Calculated properties

We ran PBEsol ΔSCF on r2SCAN+rVV10 geometries on a C atom (bonded to 3 H and Al; one of 2 alike) of intact adsorbed AlMe2F on α-cristobalite SiO2(101) with 4.9 single silanols per nm² (coverage 0.61 per nm²) (remark: not checked against measurements) and found that its core-level C 1s binding-energy shift (relative to C bonded to 3 H and Al in gaseous AlMe2F) is -1.18 eV.